First-principles data

| formula | space group | case | functional | remark | result |
|---|---|---|---|---|---|
| Fe$_{3}$MnNiPt | Pmm2, #25 | at a pressure of 7.5 GPa | HSE | - | near-Fermi-level density of states (DOS, window half-width ≈ 0.2 eV) 0.276 states/eV per atom; spin polarisation in the vicinity of the Fermi level -28.42 %; largest local magnetic moment (spin contribution) 3.657 μB |
| C$_{6}$HfNbSi$_{4}$ | Cm, #8 | - | LDA | - | near-Fermi-level density of states (DOS, window half-width ≈ 0.4 eV) 0.305 states/eV per atom |
| Co$_{4}$MgS$_{8}$Zn | F$\bar{4}$3m, #216 | (111) in-plane biaxial strain of -3%, no out-of-plane cell relaxation | evGW@r²SCAN | doubtful: the k-points may have missed a band edge, or a crossing of bands | calculated band gap E$_{g}$ 1.68 eV |
| Ag$_{3}$Ga$_{2}$ | C2/m, #12 | - | GGA-PBEsol | without LO-TO splitting | highest phonon wavenumber at q = 0 (without LO–TO splitting) 241 cm^-1 |